| compound | space group | case | functional | remark | result | expt. |
|---|---|---|---|---|---|---|
| ordered WS0.25Se1.75 | Cm | - | r2SCAN+D3(BJ) | - | enthalpy of formation -0.66 eV/atom | - |
| ordered SnAs0.75P0.25 | Pm-3m | - | LDA | - | electronic density of states near the Fermi level (within about 0.4 eV) 0.341 states/eV per atom | - |
| Cd2HgS3 | P3m1 | - | GGA-PBEsol | - | cell length a 4.139 Å; c-axis lattice parameter 20.25 Å | - |
| AlVC2 | R3m | neutral vanadium-site vacancy (v_V), 28-atom cell, from the pure elements | GGA-PBEsol | - | defect formation energy 8.16 eV | - |
| ordered Sc0.5In0.25Al0.25N | R-3m | - | GGA-PBEsol | - | cell volume per atom 10.8 Å³ per atom | - |
| GaAl3O6 | R3 | neutral O interstitial, 40-atom cell, from the pure elements | GGA-PBEsol | - | defect formation energy 3.25 eV | - |
| Si (001) | - | 12.2 Å film, hydrogen-capped | HSE | - | theoretical E_gap 1.76 eV | bulk Si (cubic, Fd-3m): band gap 1.12 eV (298 K) |
| Si2CGe (11-20) | P3m1 | 6.8 Å film | WC | - | electron affinity 4.30 eV | - |
| In2GeSiO7 | Cm | - | revPBE | - | theoretical maximum gap around the Fermi energy 2.655 eV; theoretical highest occupied to lowest unoccupied eigenvalue gap 2.655 eV | - |
| In2GaN3 (100) | Cmc21 | 15.6 Å film | HSE06@PBE | - | IP 5.89 eV | - |
| ordered In0.5Ga0.5P (11-20) | P3m1 | 8.0 Å film | r²SCAN | - | IP 5.64 eV | - |
| RbLaCl4 (11-20) | R-3m | 10.2 Å film | PBE+D3(BJ) | - | specific surface energy 0.30 J/m² | - |
| C49 TiSi2 | Cmcm | (001) surface, 8.9 Å film | GGA-PBE | - | work function Φ 4.49 eV | TiSi2 (Fddd): work function 3.95 eV |
| zinc blende InBi (110) | - | 14.5 Å film | GGA-PBEsol | doubtful | electronic density of states near the Fermi level (within about 0.2 eV) 0.058 states/eV per atom | - |
| ordered GeS0.5Se0.5 | P21/m | 2D sheet, 4 layers | HSE06@PBE | - | electron affinity 3.43 eV | - |
| ordered Mg0.5Zn0.5Se (11-20) | R3m | 12.4 Å film | LDA | doubtful: it includes the strain energy of another functional's geometry | specific surface energy 0.51 J/m² | - |